First-principles data

Task: estimate the r²SCAN shifted to the HSE06 gap result for Eu1 Hf1 O6 Ra1 Sn1 [F-43m, #216].
Answer: onset of direct absorption at 10 per μm 4.33 eV, direct absorption at 589 nm 0.00 per μm and efficiency of an ideal solar cell 0.5 μm thick by direct absorption 0.1 %

Q: What does r²SCAN shifted to the HSE06 gap give for Ba1 H6 Rb1 Rh1 [F-43m, #216]?
A: The onset of direct absorption at 10 per μm is 4.81 eV, the direct absorption at 589 nm is 0.00 per μm and the efficiency of an ideal solar cell 0.5 μm thick by direct absorption is 0.0 %.

Q: What does r²SCAN shifted to the HSE06 gap give for magnesium hexafluorotitanate [Fm-3m, #225]?
A: The onset of direct absorption at 10 per μm is 7.34 eV, the direct absorption at 589 nm is 0.00 per μm and the efficiency of an ideal solar cell 0.5 μm thick by direct absorption is 0.0 %.

Task: estimate the r²SCAN shifted to the HSE06 gap result for Ba2 H6 Li1 Na1 [Fm-3m, #225].
Answer: onset of direct absorption at 10 per μm 4.19 eV, direct absorption at 589 nm 0.00 per μm and efficiency of an ideal solar cell 0.5 μm thick by direct absorption 1.0 %